{"formula": "amorphous Ga-Zn oxide (Ga:Zn = 1:5)", "case": "Zn atom (bonded to 4 O; 3.03 Å from the defect) at interstitial H (charge -1; as a hydroxyl; nearest metals Zn at 2.4 Å, Zn at 2.5 Å, Zn at 2.6 Å, Zn at 2.6 Å and Zn at 2.8 Å)", "xc": "r2SCAN", "remark": "such values missed their lab check; a learned potential made the glass; it may ionize in a larger cell; metals trap two of the electrons, and in HSE06 such forms are almost never as stable as charge +1; includes a lasting rearrangement of the glass; the sign means little, as η is near 1", "quadrupole coupling C_Q of ⁶⁷Zn [MHz]": 19.2, "field-gradient asymmetry η": 0.92}
{"formula": "Ga-Zn-O in the amorphous phase (Ga:Zn at. ratio 1:2)", "case": "Zn atom (bonded to 4 O; 3.92 Å from the defect) at an O vacancy (charge 0; the missing O was bonded to 1 Ga and 3 Zn; nearest metals Zn at 1.4 Å, Ga at 1.7 Å, Zn at 2.5 Å, Zn at 2.7 Å and Zn at 2.8 Å)", "xc": "r2SCAN", "remark": "such values missed their lab check; a learned potential made the glass", "quadrupole coupling C_Q of ⁶⁷Zn [MHz]": 30.1, "field-gradient asymmetry η": 0.52}
{"formula": "amorphous Ga-Zn oxide (Ga:Zn = 1:1)", "case": "Zn atom (bonded to 3 O; to 4 O without the defect; 1.78 Å from the defect) at an O vacancy (charge 0; the missing O was bonded to 1 Ga and 3 Zn; nearest metals Zn at 1.6 Å, Ga at 1.6 Å, Zn at 1.8 Å, Ga at 3.0 Å and Zn at 3.0 Å)", "xc": "LAK on r2SCAN geometries", "remark": "such values missed their lab check; a learned potential made the glass", "quadrupole coupling C_Q of ⁶⁷Zn [MHz]": 26.9}